Formula  Theory  Remark  eWF [eV]  Metal work function after separation from the dielectric [eV]
Cr3Re electrode on SiO2  r²SCAN  a learned potential made the glass  4.038  4.097